First-principles data

Q: What does r²SCAN+rVV10 with HSE06 band edges give for interstitial C in AlSb [F-43m] (in the growth that favours it most, with chemical potentials relative to the elements of 0 eV for C) (remark: a lower state may be missing; not checked against measurements)?
A: The E<sub>form</sub> at the VBM (q = +2) is 4.07 eV, the E<sub>form</sub> at the VBM (q = +1) is 3.78 eV, the E<sub>form</sub> at the VBM (q = 0) is 4.08 eV, the E<sub>form</sub> at the VBM (q = -1) is 5.15 eV, the E<sub>form</sub> at the VBM (q = -2) is 6.37 eV and the formation energy with the Fermi level at midgap is 4.08 eV.

Q: What does r²SCAN with HSE06 band edges give for a Pb-for-Hf substitution in m-hafnium dioxide (at the chemical-potential limit giving the lowest formation energy, Δμ(Pb) = -1.39 eV, Δμ(Hf) = -9.21 eV (elemental references)) (remark: not checked against measurements)?
A: The E<sub>form</sub> at the VBM (q = 0) is 1.17 eV, the E<sub>form</sub> at the VBM (q = -1) is 4.30 eV, the E<sub>form</sub> at the VBM (q = -2) is 7.27 eV and the formation energy with the Fermi level at midgap is 1.17 eV.

Q: What does HSE06 hybrid DFT give for a Gd-for-Si substitution in zircon (ZrSiO<sub>4</sub>) (each chemical potential set to the energy per atom of the pure element) (remark: the guest's 4f shell is frozen; not checked against measurements)?
A: The E<sub>form</sub> at the VBM (q = -1) is 6.80 eV.

Task: estimate the r²SCAN with HSE06 band edges result for interstitial Ru in 3C-SiC [F-43m] (in the growth that favours it most, with chemical potentials relative to the elements of -0.73 eV for Ru) (remark: a lower state may be missing; not checked against measurements).
Answer: E<sub>form</sub> at the VBM (q = +2) 4.78 eV, E<sub>form</sub> at the VBM (q = +1) 6.77 eV and formation energy with the Fermi level at midgap 7.01 eV

Q: What does r²SCAN with HSE06 band edges + a hydrogenic model with r²SCAN's band mass give for substitutional As in diamond cubic elemental silicon (at the chemical-potential limit giving the lowest formation energy, Δμ(As) = -0.24 eV, Δμ(Si) = 0 eV (elemental references)) (remark: not checked against measurements)?
A: The E<sub>form</sub> at the VBM (q = 0) is 0.88 eV.

Task: estimate the HSE06 hybrid DFT result for Ta at an interstitial site in In<sub>4</sub>AsP<sub>3</sub> [P-43m, cubic] (ordered compound, μ<sub>i</sub> set to the pure elements) (remark: a lower state may be missing; an unsure finite-size correction; a hybrid suits this metal reservoir poorly; not checked against measurements).
Answer: E<sub>form</sub> at the VBM (q = +5) 0.95 eV

Q: What does HSE06 hybrid DFT give for Mo at an interstitial site in ScAl<sub>7</sub>N<sub>8</sub> [Cm, monoclinic] (ordered compound, μ<sub>i</sub> set to the pure elements) (remark: a lower state may be missing; an unsure finite-size correction; a hybrid suits this metal reservoir poorly; not checked against measurements)?
A: The E<sub>form</sub> at the VBM (q = +5) is -2.26 eV.

Task: estimate the r²SCAN+rVV10 with HSE06 band edges result for Ge on W's site in 2H-WSe2 [P63/mmc] (in the growth that favours it most, with chemical potentials relative to the elements of -0.07 eV for Ge and -1.01 eV for W) (remark: a lower state may be missing; not checked against measurements).
Answer: E<sub>form</sub> at the VBM (q = +1) 3.34 eV and E<sub>form</sub> at the VBM (q = 0) 3.54 eV

Q: What does r²SCAN with HSE06 band edges give for an As-for-O substitution in zirconium oxide [P4<sub>2</sub>/nmc, tetragonal] (at the chemical-potential limit giving the lowest formation energy, Δμ(As) = -0.21 eV, Δμ(O) = -4.35 eV (elemental references)) (remark: not checked against measurements)?
A: The E<sub>form</sub> at the VBM (q = +4) is -7.39 eV, the E<sub>form</sub> at the VBM (q = +3) is -4.73 eV, the E<sub>form</sub> at the VBM (q = +2) is -1.19 eV, the E<sub>form</sub> at the VBM (q = +1) is 1.60 eV, the E<sub>form</sub> at the VBM (q = 0) is 5.67 eV and the E<sub>form</sub> at the VBM (q = -1) is 8.84 eV.

Task: estimate the r²SCAN with HSE06 band edges + a hydrogenic model with r²SCAN's band mass result for Ta at an interstitial site in tetragonal rutile stannic oxide (optimal growth conditions for doping, Ta at -3.92 eV on a chemical-potential scale where the pure element is 0) (remark: a lower state may be missing; not checked against measurements).
Answer: E<sub>form</sub> at the VBM (q = +2) -0.28 eV, E<sub>form</sub> at the VBM (q = +1) 2.48 eV and E<sub>form</sub> at the VBM (q = 0) 5.30 eV

Task: estimate the HSE06 hybrid DFT result for interstitial As in MgAl2O4 spinel [Fd-3m] (with the pure elements as reservoirs) (remark: a lower state may be missing; the guest may have taken a host atom's site; not checked against measurements).
Answer: E<sub>form</sub> at the VBM (q = -3) 25.35 eV

Task: estimate the r²SCAN+rVV10 with HSE06 band edges result for a Hf-for-Zn substitution in zinc telluride [F-43m, cubic] (at the chemical-potential limit giving the lowest formation energy, Δμ(Hf) = -0.92 eV, Δμ(Zn) = -0.06 eV (elemental references)) (remark: an unsure finite-size correction; not checked against measurements).
Answer: E<sub>form</sub> at the VBM (q = -4) 12.23 eV

Task: estimate the HSE06 hybrid DFT result for an Au-for-Zr substitution in hafnium zirconate [P2<sub>1</sub>, monoclinic] (ordered compound, μ<sub>i</sub> set to the pure elements) (remark: a hybrid suits this metal reservoir poorly; not checked against measurements).
Answer: E<sub>form</sub> at the VBM (q = -3) 20.93 eV

Q: What does r²SCAN with HSE06 band edges give for C at an interstitial site in alpha-trisilicon tetranitride [P31c, trigonal] (optimal growth conditions for doping, C at 0 eV on a chemical-potential scale where the pure element is 0) (remark: a lower state may be missing; not checked against measurements)?
A: The E<sub>form</sub> at the VBM (q = +2) is 2.66 eV, the E<sub>form</sub> at the VBM (q = +1) is 4.10 eV, the E<sub>form</sub> at the VBM (q = 0) is 6.39 eV, the E<sub>form</sub> at the VBM (q = -1) is 9.63 eV, the E<sub>form</sub> at the VBM (q = -2) is 12.86 eV and the formation energy with the Fermi level at midgap is 6.39 eV.

Q: What does r²SCAN with HSE06 band edges give for a Cr-for-Si substitution in GeSi<sub>3</sub> [P-4m2, tetragonal] (ordered alloy, Wyckoff position 2g with 2 Si and 2 Ge neighbors at an average distance of 2.38 Å, most favorable growth conditions for this defect, Δμ_Cr = -0.79 eV, Δμ_Si = 0 eV) (remark: the defect may not keep this charge in a larger cell; not checked against measurements)?
A: The E<sub>form</sub> at the VBM (q = -2) is 5.16 eV.

Task: estimate the r²SCAN with HSE06 band edges result for a Be-for-Al substitution in rhombohedral aluminum trifluoride (at the chemical-potential limit giving the lowest formation energy, Δμ(Be) = -8.34 eV, Δμ(Al) = -12.23 eV (elemental references)) (remark: not checked against measurements).
Answer: E<sub>form</sub> at the VBM (q = -1) 5.29 eV and formation energy with the Fermi level at midgap 0.04 eV

Task: estimate the r²SCAN with HSE06 band edges + a hydrogenic model with r²SCAN's band mass result for a Cl-for-O substitution in tetragonal barium titanium oxide [P4mm, tetragonal] (1b site, 2-fold coordinated by Ti, average neighbour distance 2.05 Å, at the chemical potentials giving the lowest formation energy, μ_Cl = -3.58 eV and μ_O = -4.87 eV referenced to the elements) (remark: the perfect host is probably unstable at 0 K; not checked against measurements).
Answer: E<sub>form</sub> at the VBM (q = 0) 2.29 eV

Q: What does r²SCAN with HSE06 band edges give for C at an interstitial site in wurtzite zinc(II) oxide (optimal growth conditions for doping, C at 0 eV on a chemical-potential scale where the pure element is 0) (remark: a lower state may be missing; an unsure finite-size correction; not checked against measurements)?
A: The E<sub>form</sub> at the VBM (q = +4) is -1.52 eV.

Q: What does HSE06 hybrid DFT give for W on Li's site in ferroelectric LiNbO3 [R3c] (with the pure elements as reservoirs) (remark: a hybrid suits this metal reservoir poorly; not checked against measurements)?
A: The E<sub>form</sub> at the VBM (q = +4) is -11.04 eV, the E<sub>form</sub> at the VBM (q = +3) is -7.26 eV, the E<sub>form</sub> at the VBM (q = +2) is -3.42 eV, the E<sub>form</sub> at the VBM (q = +1) is 0.66 eV, the E<sub>form</sub> at the VBM (q = 0) is 4.86 eV and the E<sub>form</sub> at the VBM (q = -1) is 9.06 eV.

Task: estimate the HSE06 hybrid DFT result for F at an interstitial site in B1 magnesia (each chemical potential set to the energy per atom of the pure element) (remark: a lower state may be missing; the guest may have taken a host atom's site; not checked against measurements).
Answer: E<sub>form</sub> at the VBM (q = +1) -1.18 eV

Task: estimate the r²SCAN with HSE06 band edges result for As at an interstitial site in zinc-blende aluminium phosphide (optimal growth conditions for doping, As at 0 eV on a chemical-potential scale where the pure element is 0) (remark: a lower state may be missing; not checked against measurements).
Answer: E<sub>form</sub> at the VBM (q = +2) 2.46 eV, E<sub>form</sub> at the VBM (q = +1) 2.81 eV, E<sub>form</sub> at the VBM (q = 0) 4.11 eV, E<sub>form</sub> at the VBM (q = -1) 5.59 eV and formation energy with the Fermi level at midgap 3.95 eV

Task: estimate the r²SCAN with HSE06 band edges result for substitutional W in diamond-cubic germanium [Fd-3m, cubic] (at the chemical-potential limit giving the lowest formation energy, Δμ(W) = 0 eV, Δμ(Ge) = 0 eV (elemental references)) (remark: an unsure finite-size correction; not checked against measurements).
Answer: E<sub>form</sub> at the VBM (q = 0) 3.43 eV, E<sub>form</sub> at the VBM (q = -1) 4.09 eV and formation energy with the Fermi level at midgap 3.43 eV

Q: What does r²SCAN+rVV10 with HSE06 band edges + a hydrogenic model with r²SCAN's band mass give for interstitial Cu in α-SnO [P4/nmm] (in the growth that favours it most, with chemical potentials relative to the elements of -0.03 eV for Cu) (remark: an unsure finite-size correction; a lower state may be missing; not checked against measurements)?
A: The E<sub>form</sub> at the VBM (q = 0) is 1.89 eV.

Q: What does r²SCAN+rVV10 with HSE06 band edges give for a Ga-for-Mo substitution in 3R-molybdenum(IV) sulfide [R3m, rhombohedral] (at the chemical-potential limit giving the lowest formation energy, Δμ(Ga) = -2.04 eV, Δμ(Mo) = -2.97 eV (elemental references)) (remark: not converged with the cell's size; not checked against measurements)?
A: The E<sub>form</sub> at the VBM (q = +1) is 4.04 eV.